DFT results

the reaction cyclo[C(CH(CH3)2)CH(O)CHC(CH3)CHCH]* + O* → cyclo[C(CH(CH3)2)CH(O)CHC(CH2)CHCH]* + OH* on Ru(0001); RPBE//rev-vdW-DF2 (remark: not checked against measurements); reaction energy (each species adsorbed separately) 0.13 eV
TaCl* + H* → Ta* + HCl* on Al3Ta (110), Al-terminated surface; rev-vdW-DF2 (remark: this method puts whole depositions too far uphill); reaction energy (each species adsorbed separately) 2.05 eV